DFT results

With DFT (PBEsol), we obtain for ordered Hf0.25Zr0.5Ti0.25O2 (space group C222, orthorhombic) (-3% biaxial strain parallel to (001)) a unit cell dimension a of 5.393 Å, a lattice parameter b of 10.08 Å, a lattice constant c of 5.771 Å, a density ρ of 5.684 g/cm^3, a mean nearest-neighbor separation of 1.996 Å and a shortest center-to-vertex distance in the Ti coordination polyhedron of 1.956 Å.